{"compound": "Ag2Ga2Te3S", "space_group": "C2", "method": "r2SCAN and r2SCAN+rVV10", "high-frequency dielectric constant": 8.99, "ε_ion": 2.62, "refractive index": 3.00, "birefringence Δn": 0.031, "sub-bandgap reflectance": 0.250, "electronic polarizability α_e [Å³ per formula unit]": 38.3}
{"compound": "CoMn2O4", "space_group": "I41/amd", "method": "HSE06", "high-frequency dielectric constant": 4.88, "refractive index": 2.21, "birefringence Δn": 0.295, "sub-bandgap reflectance": 0.142, "electronic polarizability α_e [Å³ per formula unit]": 10.3}